Simulation summary

According to PBE+D3(BJ), scandium trichloride (ScCl₃) [R-3, no. 148] (+1.5% biaxial strain in the (0001) plane) has a strain normal to the (0001) plane of -0.475 %.
According to GGA-PBEsol, MoCrC₂ [P6₃/mmc, no. 194] (-3% biaxial strain in the (0001) plane) has a strain normal to the (0001) plane of 1.583 %.
According to rev-vdW-DF2, Sc₂GeSb₂Se₇ [P-3m1, no. 164] (-0.75% biaxial strain in the (0001) plane) has a strain normal to the (0001) plane of 0.577 %.
At the GGA-PBEsol level, Zr₂NbN₃ [P-3m1, no. 164] (-1% biaxial strain in the (0001) plane) shows a strain normal to the (0001) plane of 0.981 %.
According to GGA-PBE, lead hafnium oxide (PbHfO₃) [R3m, no. 160] (-1% biaxial strain in the (0001) plane) has a strain normal to the (0001) plane of 0.832 %.
According to GGA-PBE, YLuAl2O6 [P-3m1] (+1.6% biaxial strain in the (0001) plane) has a strain normal to the (0001) plane of -1.656 %.
At the GGA-PBEsol level, hexagonal lanthanum sesquioxide [P-3m1, no. 164] (+0.75% biaxial strain in the (0001) plane) shows a strain normal to the (0001) plane of -0.976 %.
At the r²SCAN level, Hg₃Zn₃SeTe₅ [P3m1, no. 156] (+0.5% biaxial strain in the (0001) plane) shows a strain normal to the (0001) plane of -0.323 %.
According to rev-vdW-DF2, 1T-iron dichloride (-2% biaxial strain in the (0001) plane) has a strain normal to the (0001) plane of 1.452 %.
According to PBE+D3(BJ), InGa₇Se₈ [P3m1, no. 156] (-4.5% biaxial strain in the (0001) plane) has a strain normal to the (0001) plane of 2.722 %.
According to GGA-PBE, GaAl3O6 [R3] (-2.4% biaxial strain in the (0001) plane) has a strain normal to the (0001) plane of 1.310 %.
At the GGA-PBEsol level, 4H-carborundum (+4.5% biaxial strain in the (0001) plane) shows a strain normal to the (0001) plane of -0.850 %.